Cr2InTaO6 (R3); r²SCAN; total magnetic moment per atom: 0.20 μB/atom
V₂Ir₃Zn (No. 123), pressurized to 1.5 GPa; vdW-DF2; computed bandgap: 0.00 eV
K₂LiMnH₆ (No. 164); PBEsol (remark: doubtful: the smearing may have much effect on the result); μ_orb of the most magnetic element: 0.010 μ_B
CrCo12Sn3 (P4/mmm); PBEsol+DMFT; computed bandgap: 0.00 eV
C₂Cl₂FNS (No. 19); HSE06+D3; electron effective mass: 2.83 m_e
VRe₂ (No. 227); PBEsol+DMFT; computed bandgap: 0.00 eV
Mn2Ga3 (P-3m1), -3.6% biaxial strain in the (0001) plane; PBEsol; volume per atom: 13.5 Å3/atom
ScPdGa (No. 194); HSE06 (remark: doubtful: it includes the strain energy of another functional's geometry); heat of formation: -0.99 eV per atom